Calculated properties

When the (Zn<sub>Al</sub>–Ga<sub>Al</sub>) defect complex in AlN (charge -1, atom: Zn with 4 N at 2.01 to 2.03 Å, part of the defect) is calculated with r2SCAN meta-GGA, the ground-state Bader charge of Zn is 1.08 e.
We ran r2SCAN on r2SCAN+rVV10 geometries on a surface Zn atom (bonded to 3 O, and to O of the adsorbate; level with the adsorbate-free surface's top heavy atom) beside intact adsorbed MeOH on bare wurtzite ZnO(10-10) (coverage 0.75 per nm²) and found that its ground-state Bader charge of Zn is 1.29 e and its atoms-in-molecules (AIM) charge on Zn with the core vacancy present and its charge counted is 1.88 e.
When vacancy-mediated migration of Zn in cubic RuTi in Pm-3m, cubic (on the Ti sublattice, in a pair with one Ti vacancy) is calculated with r2SCAN meta-GGA, the Bader charge on Zn in the most stable configuration is 0.16 e, the magnetic moment of Zn in the lowest-energy state is 0 Bohr magnetons, the relaxation volume Ω<sub>rel</sub> of the lowest-energy state is -8.3 Å³, the closest Zn-Ru contact in the lowest-energy structure is 2.68 Å and the closest Zn-Ti contact in the lowest-energy structure is 2.98 Å.
We ran r2SCAN meta-GGA on an Zn atom inserted into amorphous Ta<sub>50</sub>N<sub>32</sub>O<sub>18</sub> (optimized from starting points in the largest free-volume pockets, avg. over sites) (remark: a learned potential made the glass) and found that its Q<sub>B</sub>(Zn), relaxed site is 0.62 e, its V<sub>B</sub>(Zn), relaxed site is 12.5 Å³, its local magnetic moment of Zn in the relaxed position is 0 Bohr magnetons and its minimum interatomic distance to Zn at its resting site is 1.99 Å.
We ran r2SCAN meta-GGA on an additional atom of zinc in orthorhombic NiSi in Pnma, orthorhombic (kick-out configuration on an Ni site) and found that its partial charge on zinc from Bader analysis is 0.29 e, its local magnetic moment on Zn is 0 Bohr magnetons, its V<sub>rel</sub> is 18.9 Å³, its minimum Zn-Si distance is 2.40 Å and its minimum Zn-Ni distance is 2.42 Å.
When an additional Zn atom in BPSG containing three B and two P atoms for every 14 Si atoms (net charge +1, mean of per-cell minimum-energy sites) is calculated with r2SCAN meta-GGA (remark: the glass is a bond-switching model), the atoms-in-molecules (AIM) charge on Zn is 0.83 e and the total spin moment of the cell is 1 Bohr magnetons.
We ran r2SCAN meta-GGA on Zn on B's site in ZrB2 in P6/mmm and found that its partial charge on zinc from Bader analysis is -0.60 e, its local magnetic moment on Zn is 0 Bohr magnetons, its V<sub>rel</sub> is 10.1 Å³ and its minimum Zn-B distance is 2.00 Å.
We ran r2SCAN meta-GGA on migration of the Zn interstitial in hexagonal Ta<sub>5</sub>N<sub>6</sub> in P6<sub>3</sub>/mcm, hexagonal and found that its Bader charge on Zn in the most stable configuration is 1.23 e, its magnetic moment of Zn in the lowest-energy state is 0 Bohr magnetons, its relaxation volume Ω<sub>rel</sub> of the lowest-energy state is 5.3 Å³ and its closest Zn-N contact in the lowest-energy structure is 2.15 Å.
We ran r2SCAN meta-GGA on the (V<sub>S</sub>–Cl<sub>S</sub>) defect complex in zinc-blende ZnS (in the q = +1 charge state) and found that its Bader effective charge of an individual Zn atom at a distance of 1.2 Å from the defect center is 0.46 e, its average Bader charge of 2 Zn atoms 2.7 Å from the defect center is 0.74 e, its average Bader charge of 2 S atoms 3.1 Å from the defect center is -0.93 e, its average Bader charge of 2 Zn atoms 3.2 Å from the defect center is 0.97 e, its average Bader charge of 2 S atoms 3.2 Å from the defect center is -0.93 e and its average Bader charge of 2 S atoms 4.2 Å from the defect center is -0.93 e.
When an extra Zn atom in amorphous Nb2O5 (charge +2, mean over cells' lowest sites) is calculated with r2SCAN meta-GGA (remark: a learned potential made the glass), the atoms-in-molecules (AIM) charge on Zn is 1.42 e and the total spin moment of the cell is 0.0 Bohr magnetons.
When vacancy-mediated migration of Zn in cubic PtAl<sub>2</sub> in Fm-3m, cubic (on the Al sublattice, in a pair with one Al vacancy) is calculated with r2SCAN meta-GGA, the Bader charge on Zn in the most stable configuration is 0.41 e, the magnetic moment of Zn in the lowest-energy state is 0 Bohr magnetons, the relaxation volume Ω<sub>rel</sub> of the lowest-energy state is -5.4 Å³, the closest Zn-Pt contact in the lowest-energy structure is 2.58 Å and the closest Zn-Al contact in the lowest-energy structure is 2.93 Å.
When migration of the Zn interstitial in tetragonal Nb<sub>4</sub>N<sub>3</sub> in I4/mmm, tetragonal is calculated with r2SCAN meta-GGA, the Bader charge on Zn in the most stable configuration is -0.89 e, the magnetic moment of Zn in the lowest-energy state is 0 Bohr magnetons, the relaxation volume Ω<sub>rel</sub> of the lowest-energy state is 12.5 Å³ and the closest Zn-Nb contact in the lowest-energy structure is 2.36 Å.